Simulation summary

antiperovskite Ca3SnO in Pm-3m, +0.75% biaxial strain in the (110) plane by HSE06 => theoretical min. direct gap 0.439 eV, ΔE vs. the undeformed cell 0.915 meV atom⁻¹, mean biaxial stress (tension positive) 1.069 GPa
Ag1 Br2 Cl1 Cs1 in I4/mmm, No. 139 by r2SCAN0 (remark: doubtful) => theoretical min. direct gap 0.676 eV
Sc$_2$Se$_3$ (scandium sesquiselenide) in Fddd, No. 70, (001)-plane biaxial strain: -1% by HSEsol => theoretical min. direct gap 1.316 eV [expt.: unstrained Sc2Se3 (Fddd): band gap = 2.13 eV]
ordered Mg$_{0.4}$Zn$_{0.6}$Se in Imm2, No. 44, lattice parameters set to Mg$_2$Zn$_3$S$_5$ values by HSE06 => theoretical min. direct gap 3.472 eV
Bi2 Cu1 Na1 O2 Se2 in P$\bar{4}$m2, No. 115 by HSE06 => theoretical min. direct gap 1.560 eV
HfZrSn2S8 in C2/m, +2.4% biaxial strain in the (001) plane, other dimensions held by HSE06@PBE => theoretical min. direct gap 1.018 eV
Nb3TeI7 in P3m1, +1.6% uniaxial strain along [11-20] by GLLB-SC => theoretical min. direct gap 0.950 eV
C$_6$H$_{14}$S$_5$ in C2, No. 5, P = 3 GPa by r2SCAN => theoretical min. direct gap 4.001 eV
C$_{51}$H$_{33}$Cl$_3$O$_4$S$_4$ in P1, No. 1, P = 2 GPa by MGGAC => theoretical min. direct gap 2.924 eV
C$_6$H$_6$AlIO$_2$ in P$\bar{1}$, No. 2 by rVV10 => theoretical min. direct gap 3.001 eV
CaSiCl6 in Fm-3m by PBEsol+D3 => theoretical min. direct gap 2.333 eV
YAlGeO5 in Pbam, +4.5% biaxial strain in the (010) plane by HSE06 => theoretical min. direct gap 5.542 eV
Cd2 Mg1 Se4 Zn1 in P$\bar{4}$2m, No. 111 by GAM => theoretical min. direct gap 1.053 eV
IrF$_3$ (iridium(III) fluoride) in R$\bar{3}$c, No. 167 by GW (G0W0 from PBEsol) => theoretical min. direct gap 2.587 eV
Ba2 Mg1 O6 U1 in Fm$\bar{3}$m, No. 225, under biaxial strain of +3% in the (111) plane, other dimensions fixed by HSE06 => theoretical min. direct gap 3.892 eV
La2PbI2 in R-3m, +1% biaxial strain in the (001) plane, other dimensions held by M05-2X => theoretical min. direct gap 3.129 eV, median ħω of optical transitions 6.122 eV